Simulation summary

Compound; Space group; Case; Functional; Longest distance from Nb to its first shell of neighbours [Å]; Strain normal to the (001) plane [%]
monoclinic NbMoPt2; #6; (001) in-plane biaxial strain of +1%; r²SCAN; 2.921; -1.014